Calculated properties

When a surface Ti atom (bonded to 5 O, and to S of the adsorbate; 2.6 Å below the adsorbate-free surface's top heavy atom) beside intact adsorbed EtSH on chlorinated rutile TiO2(110), with 2.6 terminal Cl and 2.6 bridging Cl per nm² (θ = 0.87 nm⁻²) is calculated with HSE06 ΔSCF on r2SCAN+rVV10 geometries (remark: its lab check passed, but had no case like this; its calibration, in a metal, may not carry over; less sure, as electrons probably drifted into a level that the hole pulls down; less sure for a transition metal in a compound), the Ti 2p3/2 binding energy (referenced to the vacuum level of the adsorbate-free surface, calibrated to one measured line) is 464.52 eV.